Computed values

Within MS-B86bl, Ag2HgSiSeTe3 (Cm) is found to have a ΔE_f of -0.14 eV atom⁻¹. Within MACE-MPA-0 (machine-learned potential), HfZrAg (P4/nmm) is found to have a ΔE_f of -0.04 eV atom⁻¹.